Computed values

Cd3Sn3BiAs2Sb3 in Cm
functional: BLYP
remark: doubtful: it includes the strain energy of another functional's geometry
energy of mixing from CdSnAsSb and CdSnBiSb in the R3m structure: 1.097 meV/atom